With DFT (LDA), we obtain for SiGe (P-6m2, No. 187) an average volume per atom of 21 Å3/atom.
Calculations on TiO2(B) (C2/m, No. 12) with DFT (LDA) yield a calculated band gap E_g of 2.8 eV. As measured, it has a band gap of 3.0 eV (TiO2 (B), n-type).